Computed values

Crystal, Case, Method, Remark, Quadrupole coupling C_Q of ¹⁷O [MHz]
low-density amorphous InGaZnO₄ (5.53 g/cm³), "O atom (bonded to 3 In and 1 Zn; to 3 In without the defect; 3.64 Å from the defect) at interstitial H (charge +1; as a hydroxyl; nearest metals Zn at 2.6 Å, In at 2.7 Å, In at 2.8 Å, Ga at 3.2 Å and Ga at 3.2 Å)", LAK on r2SCAN geometries, such values missed their lab check; a learned potential made the glass; includes a lasting rearrangement of the glass, 1.67